DFT results

Task: estimate the TASK result for O vacancy with 2 added H atoms near the amorphous HfO₂/amorphous In₂O₃ interface (5.4 Å deep in a-HfO₂, measured from interface 1) (remark: one site in one model; a metastable level in HSE06; the same calculation in HSE06 missed its lab check).
Answer: transition level above valence band of amorphous In2O3 (+1/0) 0.84 eV